Calculated properties

When neutral Ca(i) in FeCaB (space group P4/nmm) (24-atom supercell, elemental reference states) is calculated with SevenNet-0 (machine-learned potential), the defect formation enthalpy ΔHf is 3.6 eV.

When neutral V(As) (site 3 of 3) in Pt3MnLa2As4 (space group P-4m2) (30-atom supercell, elemental reference states) is calculated with r2SCAN+rVV10 (remark: not the ground state; doubtful: it includes the strain energy of another functional's geometry), the defect formation enthalpy ΔHf is 2.6 eV.

We ran MACE-MPA-0 (machine-learned potential) on neutral V(H) (9-fold site) in hexagonal ErH3 (Er-rich environment, 24 atoms per supercell) and found that its defect formation enthalpy ΔHf is 0.1 eV.

We ran MS0 on neutral Al(Hf) in Al3CuCoRhHf3 (space group P-6) (27-atom supercell, elemental reference states) (remark: doubtful: it includes the strain energy of another functional's geometry) and found that its defect formation enthalpy ΔHf is 1.0 eV.

When neutral V(Zn) in Zn2CuP2O8 (space group P-1) (26-atom supercell, elemental reference states) is calculated with SevenNet-0 (machine-learned potential), the defect formation enthalpy ΔHf is 4.9 eV.

When neutral V(Ag) (site 2 of 2) in Ag2BaSiSTe3 (space group P1) (32-atom supercell, elemental reference states) is calculated with r2SCAN meta-GGA (remark: doubtful: it includes the strain energy of another functional's geometry), the defect formation enthalpy ΔHf is 0.2 eV.

We ran rVV10 on neutral V(C) (site 2 of 2) in GeC (space group P2/m) (Ge-rich environment, 32 atoms per supercell) and found that its defect formation enthalpy ΔHf is 2.9 eV.

When neutral Cu(S) in CuKS (space group P63/mmc) (24-atom supercell, elemental reference states) is calculated with vdW-DF2 (remark: doubtful: it includes the strain energy of another functional's geometry), the defect formation enthalpy ΔHf is 3.7 eV.